DFT results

ScHf2Pt3 [P4/mmm, No. 123] by r2SCAN+SOC → N(E) within ~0.2 eV of EF 0.695 states/eV per atom
MgHf3C [Pm-3m, No. 221], on the lattice of MgTi3C by LDA → N(E) within ~0.2 eV of EF 0.411 states/eV per atom
Ce3FeN [Pm-3m, No. 221] by PBEsol+SOC (remark: not the ground state) → N(E) within ~0.2 eV of EF 2.652 states/eV per atom, largest on-site spin moment 2.677 μ_B, largest orbital moment magnitude on any atom 0.187 μ_B
WMoPd4 [P4/mmm, No. 123] by HISS → N(E) within ~0.2 eV of EF 0.559 states/eV per atom